When an O atom (bonded to 2 In and 1 Zn at 2.03 to 2.13 Å) in low-density amorphous structure of InGaZnO4 at 4.75 grams per cubic centimetre (defect-free quenched configuration #5) is calculated with LAK on r2SCAN geometries (remark: such values missed their lab check; a learned potential made the glass), the ¹⁷O quadrupolar coupling constant C_Q is 3.73 MHz. We ran r2SCAN meta-GGA on an O atom (neighbours Ga at 1.82 Å (which has 4 O), In at 2.13 Å (5 O), In at 2.17 Å (6 O); 2.49 Å from the defect) at interstitial H (charge -1; as H on metal; nearest metals Ga at 1.7 Å, In at 1.9 Å, Zn at 2.2 Å, Ga at 3.0 Å and In at 3.4 Å) in amorphous indium gallium zinc oxide with an atomic ratio of In:Ga:Zn = 3:1:2 (remark: such values missed their lab check; a learned potential made the glass; the structure isn't a minimum in HSE06; usually not the lowest form at this charge; the sign means little, as η is near 1) and found that its ¹⁷O quadrupolar coupling constant C_Q is -4.20 MHz and its quadrupolar asymmetry is 0.98. When an O atom (bonded to 1 In, 1 Ga and 1 Zn; 3.95 Å from the defect) at interstitial H (charge -1; as a hydroxyl; nearest metals In at 2.4 Å, Zn at 2.5 Å, In at 2.6 Å, Zn at 2.6 Å and Ga at 3.5 Å) in amorphous indium gallium zinc oxide with an atomic ratio of In:Ga:Zn = 1:1:4 is calculated with LAK on r2SCAN geometries (remark: such values missed their lab check; a learned potential made the glass; it may ionize in a larger cell; metals trap two of the electrons, and in HSE06 such forms are almost never as stable as charge +1), the ¹⁷O quadrupolar coupling constant C_Q is 4.01 MHz. When an O atom (bonded to 2 In, 1 Ga and 1 Zn; 3.56 Å from the defect) at interstitial H (charge -1; as a hydroxyl; nearest metals Ga at 2.3 Å, In at 2.4 Å, Ga at 2.6 Å, Zn at 2.6 Å and In at 2.6 Å) in amorphous In-Ga-Zn oxide (In:Ga:Zn = 1:2:1) is calculated with LAK on r2SCAN geometries (remark: such values missed their lab check; a learned potential made the glass; metals trap two of the electrons, and in HSE06 such forms are almost never as stable as charge +1; includes a lasting rearrangement of the glass), the ¹⁷O quadrupolar coupling constant C_Q is -1.42 MHz. When an O atom (bonded to 2 Ga and 2 Zn; 3.71 Å from the defect) at interstitial H (charge -1; as H on metal; nearest metals Zn at 1.7 Å, Zn at 1.8 Å, In at 2.1 Å, In at 3.1 Å and In at 3.3 Å) in amorphous In-Ga-Zn oxide (In:Ga:Zn = 2:1:1) is calculated with HSE06 on r2SCAN geometries (remark: such values missed their lab check; a learned potential made the glass; usually not the lowest form at this charge; the sign means little, as η is near 1), the ¹⁷O quadrupolar coupling constant C_Q is -2.79 MHz. We ran LAK on r2SCAN geometries on an O atom (bonded to 3 Ga; 3.01 Å from the defect) at interstitial H (charge +1; as a hydroxyl; nearest metals Ga at 2.4 Å, Ga at 2.5 Å, Ga at 2.5 Å, Ga at 2.7 Å and Ga at 2.8 Å) in non-crystalline Ga2O3 (remark: such values missed their lab check; a learned potential made the glass) and found that its ¹⁷O quadrupolar coupling constant C_Q is 4.20 MHz. When an O atom (bonded to 1 In and 2 Ga; 3.40 Å from the defect) at interstitial H (charge -1; as a hydroxyl; nearest metals Zn at 2.5 Å, Zn at 2.6 Å, Zn at 2.6 Å, In at 2.9 Å and In at 2.9 Å) in amorphous indium gallium zinc oxide with an atomic ratio of In:Ga:Zn = 5:1:3 is calculated with HSE06 on r2SCAN geometries (remark: such values missed their lab check; a learned potential made the glass; metals trap two of the electrons, and in HSE06 such forms are almost never as stable as charge +1; includes a lasting rearrangement of the glass), the ¹⁷O quadrupolar coupling constant C_Q is 5.13 MHz. When an O atom (bonded to 4 Zn; 2.89 Å from the defect) at an O vacancy (charge +2; the missing O was bonded to 1 Ga and 3 Zn; nearest metals Ga at 2.5 Å, Zn at 2.6 Å, Zn at 2.7 Å, Zn at 2.8 Å and Ga at 3.6 Å) in Ga-Zn-O in the amorphous phase (Ga:Zn at. ratio 1:1) is calculated with LAK on r2SCAN geometries (remark: such values missed their lab check; a learned potential made the glass; includes a lasting rearrangement of the glass), the ¹⁷O quadrupolar coupling constant C_Q is 2.58 MHz. We ran HSE06 on r2SCAN geometries on an O atom (bonded to 3 In and 1 Zn at 2.12 to 2.35 Å) in amorphous In-Zn oxide (In:Zn = 1:1) (defect-free, quenched sample 3) (remark: such values missed their lab check; a learned potential made the glass) and found that its ¹⁷O quadrupolar coupling constant C_Q is 3.86 MHz. We ran HSE06 on r2SCAN geometries on an O atom (bonded to 3 In at 2.07 to 2.13 Å) in amorphous indium gallium zinc oxide with an atomic ratio of In:Ga:Zn = 2:1:2 (defect-free quenched configuration #4) (remark: such values missed their lab check; a learned potential made the glass; the sign means little, as η is near 1) and found that its ¹⁷O quadrupolar coupling constant C_Q is 5.19 MHz. We ran r2SCAN meta-GGA on an O atom (bonded to 2 In, 1 Ga and 1 Zn; 3.24 Å from the defect) at an O vacancy holding two H (charge +2; as one H on metal and a hydroxyl; the missing O was bonded to 1 In and 2 Ga; nearest metals Ga at 2.0 Å, In at 2.0 Å, Ga at 2.5 Å, Zn at 3.5 Å and Ga at 3.5 Å) in amorphous In-Ga-Zn oxide (In:Ga:Zn = 2:3:1) (remark: such values missed their lab check; a learned potential made the glass; the sign means little, as η is near 1) and found that its ¹⁷O quadrupolar coupling constant C_Q is 3.99 MHz and its quadrupolar asymmetry is 0.94.